DFT results

Calculations on GaNiTa (space group P-62m) with DFT-PBEsol yield a density of states within about 0.2 eV of the Fermi level of 0.474 states/eV per atom.